GGA-PBEsol predicts that a (010) film of Cu3GeO4 (about 11 Å thick (on the ordered crystal's own axes)) has an electron work function of 5.21 eV.
r2SCAN+D3(BJ) predicts that the (110) surface of CuGeP2 (I-42d) (7.5 Å film) has an electron work function of 5.12 eV.